| crystal | space group | system | method | remark | result |
|---|---|---|---|---|---|
| LaYScGaC | Pmmm, No. 47 | superlattice period 3 + 3 | OFR2 | doubtful: it includes the strain energy of another functional's geometry | E_form -0.52 eV atom⁻¹ |
| Y₄CdPdAg₂ intermetallic | P4/nmm, No. 129 | superlattice period 2 + 2 | PBEsol | - | volume 22.9 Å3/atom |